At the r2SCAN level, Al3Ti2 (space group P4/m, tetragonal) shows a volume of 15.9 Å³ per atom.
According to PBEsol, InNiMg (133) (space group Fddd, orthorhombic) (without spin polarization) has a work function of 4.06 eV.